formula, system, method, remark, result
low-density a-InGaZnO4 model with ρ = 5.24 g·cm⁻³, "O atom (bonded to 2 Ga and 1 Zn at 1.81 to 2.01 Å), melt-quench model no. 5, without defects", r2SCAN with semicore states, such values missed their lab check; a learned potential made the glass, quadrupole coupling C_Q of ¹⁷O 4.44 MHz
a 2-atom Ir cluster on monolayer WS2, "lowest form found, unreacted with the surface", GGA-PBEsol, the same calculation in r2SCAN+rVV10 missed its lab check; rests on an intact structure that is metastable against reacting with the surface; the flat form isn't level, binding energy per atom against isolated adatoms (positive if bound) 0.33 eV; energy to detach one atom as an isolated adatom 0.65 eV; energy per atom relative to the bulk metal 4.31 eV; binding energy per atom against free atoms (positive if bound) 4.06 eV
a-InGaZnO (In:Ga:Zn = 3:2:1), "O atom (bonded to 2 In and 1 Ga; 3.18 Å from the defect) at an O vacancy (charge +2; the missing O was bonded to 2 In and 1 Ga; nearest metals In at 2.2 Å, Ga at 2.3 Å, In at 2.6 Å, In at 3.0 Å and Ga at 3.4 Å)", r2SCAN meta-GGA, such values missed their lab check; a learned potential made the glass, quadrupole coupling C_Q of ¹⁷O 4.18 MHz; field-gradient asymmetry η 0.64
(101)-oriented α-cristobalite SiO2 with 4.9 single surface silanol groups per square nanometer, "etch step (*O)3SiF + H2O(g) + H2O(g) → (*O)2SiF(OH) + *OH + H2O(g) (H2O breaking the Si-O back bond, with a second H2O as the proton's relay), supercell cross-section 1.63 nm²", r2SCAN+rVV10, -, length of the new Si-O bond in the product 1.62 Å; length of the new O-H bond in the product 0.96 Å
a-InGaZnO (In:Ga:Zn = 5:1:3), "In atom (bonded to 5 O; to 6 O without the defect; 2.56 Å from the defect) at an O vacancy holding two H (charge +2; as one H on metal and a hydroxyl; the missing O was bonded to 3 In and 1 Zn; nearest metals In at 2.0 Å, In at 2.5 Å, In at 2.6 Å, Zn at 2.6 Å and In at 3.6 Å)", r2SCAN meta-GGA, "such values missed their lab check, which had only other elements; a learned potential made the glass", quadrupole coupling C_Q of ¹¹⁵In -96 MHz; field-gradient asymmetry η 0.46
the reaction SiClN(C(CH3)(NCH3))(CH3)* → SiN(C(CH3)(NCH3))(CH3)* + Cl* on Si-terminated CoSi2(111), -, RPBE//rev-vdW-DF2, not checked against measurements, reaction energy (each species adsorbed separately) -0.29 eV
ZrCp(NMe2)3 adsorbed on bare Ni(111), "molecular adsorbate, areal density 1.20 nm⁻²", r2SCAN+rVV10, -, net Bader charge on the adsorbate -0.07 e; work function change on adsorption -1.93 eV; magnitude of the adsorbate's Hirshfeld spin moment 0.02 μB
gas-phase reaction Al(CH3CH(CH2)CH3)2(hfac) → AlH(CH3CH(CH2)CH3)(hfac) + CH3C(CH2)CH3, hfac: hexafluoroacetylacetonate, RPBE//PBE0-D3(BJ), the same calculation in ωB97M-V missed its lab check on main-group barriers, activation enthalpy at 298 K (one step) 166.4 kJ/mol
bare ruthenium(0001), "reaction MoO2Cl2 → MoOCl2* + O* at a full inhibitor layer of acetic acid (bound by AcOH → C2H3O2* + ½ H2; 7.6 per nm²), simulation cell cross-section 1.57 nm²", rev-vdW-DF2//r2SCAN+rVV10, "not checked against measurements; the inhibitors move aside, over an unknown barrier", "transition-state energy (relative to the separated reactants) 2.13 eV; shift of the transition-state energy by the inhibitor (inhibited less uninhibited surface, each at its best site) 4.66 eV; reaction energy (from the separated reactants to the adsorbed products) 1.56 eV"
Si vacancy with added H near the interface of SiO2 on the polar faces of 4H-SiC, 3.2 Å into the 4H-SiC from its (0001) silicon-face interface with SiO2 (interface 1), HSE06 hybrid DFT, one site in one model; this method missed its lab check, isotropic C-13 hyperfine coupling of the atom with the most spin (charge state -2) 107.7 MHz
"adsorbed C2H5 on Al3Sc(111) (mixed Al/Sc termination, Al precoverage 13.8 nm⁻²)", cell cross-section 1.16 nm^2, optB88-vdW//rev-vdW-DF2, the same calculation in rev-vdW-DF2 missed its lab check on clean surfaces, formation energy (against CH4(g) and H2(g)) 1.01 eV; change in adsorption energy from the clean surface (positive if weaker) 0.08 eV
a-Ga2O3, "O atom (of a hydroxyl; neighbours Ga at 1.84 Å (which has 4 O), Ga at 1.87 Å (5 O); H at 1.006 Å; 1.01 Å from the defect) at interstitial H (charge +1; as a hydroxyl; nearest metals Ga at 2.3 Å, Ga at 2.4 Å, Ga at 2.4 Å, Ga at 2.8 Å and Ga at 3.0 Å)", LAK ΔSCF on r2SCAN geometries, "a learned potential made the glass; without the cell's charged background, about 0.2 eV higher per unit of positive charge", core-level O 1s binding-energy shift (relative to its element's mean in the defect-free film) 1.51 eV
reaction 7/4 CoSi2(s) + SiH3N(CH3)2(g) → 1/4 Si3N4(s) + 7/4 CoSi(s) + 2 SiC(s) + 9/2 H2(g), -, rev-vdW-DF2, not checked against measurements, electronic reaction energy -1.85 eV; reaction free energy with each gas at 1 bar (200 °C) -4.07 eV; reaction free energy with each gas at 1 bar (300 °C) -4.39 eV; reaction free energy with each gas at 1 bar (400 °C) -4.71 eV
the gas-phase reaction Si(NEtMe)4 + NH3 → Si(NH2)(NEtMe)3 + HNEtMe, -, transition-state theory on ωB97M(2)//PBE0-D3(BJ), not checked against measurements; the barrier from the reactants' complex may be much higher, log10 of the rate per molecule in s⁻¹ under 100 Pa of the co-reactant (200 °C) -17.6; log10 of the rate per molecule in s⁻¹ under 100 Pa of the co-reactant (300 °C) -14.3; log10 of the rate per molecule in s⁻¹ under 100 Pa of the co-reactant (400 °C) -11.9
"As-doped 4H-SiC (P6₃mc, 1.56% of C sites substituted, 7.6×10²⁰ cm⁻³)", "neutral impurity under periodic boundary conditions, hexagonal-layer site surrounded by 4 Si, site-symmetry group 3m, cell held at the undoped r2SCAN lattice, without spin-orbit coupling", HSE06 on r2SCAN geometries, not checked against measurements, calculated band gap of the undoped host 3.136 eV
amorphous Al2O3 surface with OH at an areal density of 7.2 nm⁻², "surface O atom (bonded to H and 2 Al; donating an H bond to O; 2.5 Å below the adsorbate-free surface's top heavy atom) beside intact adsorbed SiH3Cl, areal coverage of 0.90 per square nanometer", PBEsol ΔSCF on r2SCAN+rVV10 geometries, "its lab check passed, but had no case like this; one small patch, and a learned potential made the glass; the surface is metastable, as it has a lower form; a bond of the surface opens", "core-level O 1s binding energy (from the vacuum level of the adsorbate-free surface, calibrated to one measured line) 537.85 eV; core-level O 1s binding-energy shift (relative to the substrate's own line) 1.80 eV"
monolayer GaTe in the GaSe structure on polar monolayer α-In2Se3, "1×1 on 1×1 cells, the polar layer strained to fit, the polar layer's dipole away from GaSe-type GaTe, which lies on its sixfold side", rev-vdW-DF2 with spin-orbit coupling, not checked against measurements, valence band edge of GaSe-type GaTe relative to the vacuum below the polar layer -4.606 eV; conduction band edge of GaSe-type GaTe relative to the vacuum below the polar layer -3.228 eV
bare molybdenum(110), "bis(ethylbenzene)molybdenum adsorbed, simulation cell cross-section 1.12 nm²", transition-state theory on r2SCAN+rVV10, a structure isn't fully relaxed; crowded by its periodic images; the adsorbed molecule has a nearly broken bond, Arrhenius activation energy of molecular desorption (250 °C) 4.24 eV; log10 of the prefactor of molecular desorption in s⁻¹ (250 °C) 20.0; log10 of the rate constant of molecular desorption in s⁻¹ (150 °C) -30.6; log10 of the rate constant of molecular desorption in s⁻¹ (250 °C) -20.9; log10 of the rate constant of molecular desorption in s⁻¹ (350 °C) -14.4; log10 of the rate constant of molecular desorption in s⁻¹ (450 °C) -9.7
adsorbed layer of Si atoms on Pt(111), cell cross-section 1.29 nm^2, RPBE//rev-vdW-DF2, the surface itself rearranges, "mean formation energy per adsorbate (11.7 per nm², against SiH4(g) and H2(g)) -0.68 eV; mean formation energy per adsorbate (14.8 per nm², against SiH4(g) and H2(g)) -0.52 eV"
m-hafnium(IV) oxide, "point defect B_Hf, charge +1, spin 1, about C1 symmetry, nucleus: Hf with 7 O at 2.03 to 2.20 Å, 4.39 Å from the atom with the most spin", HSE06 hybrid DFT, "a lower, rearranged state exists", net spin on the atom (in its Voronoi cell) -0.014 electrons; net s spin on the atom (in its PAW sphere) -0.001 electrons; net p spin on the atom (in its PAW sphere) -0.001 electrons; net d spin on the atom (in its PAW sphere) -0.013 electrons
a-InGaZnO (In:Ga:Zn = 3:1:2), "O atom (bonded to 2 In and 1 Ga; 3.05 Å from the defect) at an O vacancy (charge +2; the missing O was bonded to 2 In and 2 Zn; nearest metals Zn at 2.1 Å, In at 2.4 Å, In at 2.5 Å, Zn at 2.5 Å and In at 3.2 Å)", LAK on r2SCAN geometries, such values missed their lab check; a learned potential made the glass, quadrupole coupling C_Q of ¹⁷O 4.11 MHz
reaction Ta((CH3)3CNH)(NH)* + H* → Ta(NH)* + (CH3)3CNH2* on N-terminated ε-TaN(10-11), -, optB88-vdW//rev-vdW-DF2, this method puts whole depositions too far uphill, reaction energy (each species adsorbed separately) 1.10 eV
the reaction Hf(Cp)* → Hf(cyclo[CCHCHCHCH])* + H* on Si-terminated HfSi(210) (axes b < c < a), -, rev-vdW-DF2, this method missed its lab check, activation barrier from the adsorbed reactant 0.95 eV
AlEt3 adsorbed on a free monolayer of MoS2, "coverage 0.72 per nm², intact", r2SCAN+rVV10, -, net Bader charge on the adsorbate 0.01 e; vacuum level shift on adsorption 0.11 eV